3C-carborundum [#216], calcium replacing silicon, charge -1, 1 unpaired electron, no free-carrier scattering, 1e20 defects/cm³ by HSE06 (partly with r2SCAN force constants) + T-matrix and Boltzmann transport (remark: the same calculation in r2SCAN missed its lab check on dopants that give free carriers; the defect's scattering is probably a little low; leaves out scattering by the defect's spin or reorientation; from a small supercell, whose images affect the defect strongly) -> mean phonon-defect scattering rate from the force-constant change alone (2 THz) 0.52 ns⁻¹, mean phonon-defect scattering rate from the force-constant change alone (3 THz) 3.4 ns⁻¹, mean phonon-defect scattering rate from the force-constant change alone (4 THz) 22 ns⁻¹, mean phonon-defect scattering rate from the force-constant change alone (6 THz) 270 ns⁻¹, mean phonon-defect scattering rate from the force-constant change alone (8 THz) 140 ns⁻¹, mean phonon-defect scattering rate from the force-constant change alone (12 THz) 65 ns⁻¹